First-principles data

[r²SCAN] BaZn3(BO3)2F2(0001) surface in #147, terminated by Zn over BO3, from the bulk band edges: ionization energy = 6.19 eV
[HSE06] HgCdO2(01-12) surface in #166, terminated by O over HgCd, from the bulk band edges: ionization energy = 6.27 eV
[r²SCAN] BaCu2GeS4(10-10) surface in #152, terminated by S over Cu, S and BaGe, from the bulk band edges: ionization energy = 4.70 eV
[r²SCAN+rVV10] Rb2Se2 in P-62m, (11-20) surface, ending in 2 Rb over Rb and 6 Se, from the bulk band edges: ionization energy = 3.00 eV
[r²SCAN+rVV10] potassium tetrabromogallate(11-20) surface in #161, terminated by half a plane of Br over half a plane of Br and K, from the bulk band edges: ionization energy = 7.41 eV
[HSE06] barium ditelluride(112) surface in #140, terminated by Te over Ba2Te2, from the bulk band edges: ionization energy = 4.15 eV
[r²SCAN+rVV10] KC6HO4Cl2·2H2O(10-1) surface in #14, terminated by H over O (out of CO), H (out of CHO2), KHO (out of KHOCl), Cl (out of KHOCl), H, CO, CHO2, CH2OCl, C, C2O, C2O, C, CH2OCl, CO2 (out of CHO2), C (out of CO) and KHOCl, from the bulk band edges: ionization energy = 5.90 eV
[r²SCAN+rVV10] WMoS4(0001) surface in #187, terminated by S over W, from the bulk band edges: ionization energy = 5.36 eV
[HSE06] Ag2CuTaTe4(001) surface in #111, terminated by half a plane of Cu over 2 Te, from the bulk band edges: ionization energy = 4.79 eV
[HSE06] anticotunnite dilithium oxide(100) surface, terminated by Li over Li and 2 O, from the bulk band edges: ionization energy = 4.45 eV
[r²SCAN] CuWO3F2(010) surface in #11, terminated by half a plane of Cu over OF, from the bulk band edges: ionization energy = 8.43 eV
[HSE06] Tl6TeO6(01-12) surface in #148, terminated by TlO over Tl, from the bulk band edges: ionization energy = 5.09 eV